compound	system	functional	remark	breaking Ir-Cl bond distance at the TS [angstrom]	total net Bader charge of the adsorbed species in the TS geometry [e]	ZPVE correction to the forward barrier height [eV]
formation of Ir(CO)3* and Cl* from IrCl(CO)3* on the Al/Ir-terminated IrAl(110) slab with C2H5 preadsorbed at a surface density of 3.9 nm⁻²	cell cross-section 1.02 nm^2	rev-vdW-DF2	the saddle has no imaginary mode on a rigid slab	3.82	-1.35	-0.01